DFT results

trigonal NbWSi2C4 [P3m1], nitrogen atom occupying a carbon lattice site (next to 1 Si and 3 W), 1 in every 16 substituted by AM05 (remark: doubtful: it includes the strain energy of another functional's geometry) -> substitutional energy -1.94 eV
cubic Ag7Sn [Fm-3m], neutral native silver interstitial, simulation box of 32 atoms by r²SCAN+rVV10+SOC (remark: doubtful) -> density of states N(E) averaged over approximately E_F ± 0.4 eV 0.280 states/eV per atom
BaCu2Sb2Se6 [P-1], Br substituting for Se (next to 1 Cu and 2 Sb), 1 in 18 by r²SCAN -> lattice parameter along the a axis 6.082 Å, b 7.575 Å, cell parameter along the c axis 8.809 Å, average distance from the dopant site to its 3 nearest neighbors 2.885 Å, atomic volume change ΔΩ/Ω_0 -1.013 %
trigonal TaFe2Pb3O9 [P-3m1], neutral lead vacancy (site 2 of 2), 30-atom simulation cell, with respect to the elemental phases by PBEsol -> ΔE_f 2.78 eV
trigonal Ga6P3AsSb2 [P3m1], germanium atom occupying an antimony lattice site (site 2 of 2), 1 in every 6 substituted by r²SCAN (remark: doubtful) -> M_tot per cell 0.250 μ_B, highest spin magnetic moment among all atomic sites 0.036 μ_B
monoclinic Pd7InSb2As2 [C2/m], neutral native antimony interstitial, 48-atom simulation cell, with respect to the elemental phases by HSE06 (remark: doubtful: it includes the strain energy of another functional's geometry) -> ΔE_f 0.54 eV
cubic TiRh3 [Pm-3m], tungsten atom occupying a titanium lattice site, 1 in every 8 substituted by r²SCAN+SOC -> substitutional energy 1.25 eV
orthorhombic InAl2NP2 [Imm2], neutral phosphorus vacancy, 30-atom simulation cell, with respect to the elemental phases by r²SCAN -> ΔE_f 3.77 eV